Calculated properties

Q: What does vdW-DF-cx give for Ca2LaIr (Pnma)?
A: The net moment is 0.0 μB/atom.

Q: What does r2SCAN meta-GGA give for TaV2W2Si10 (P6_222)?
A: The net moment is 0.0 μB/atom.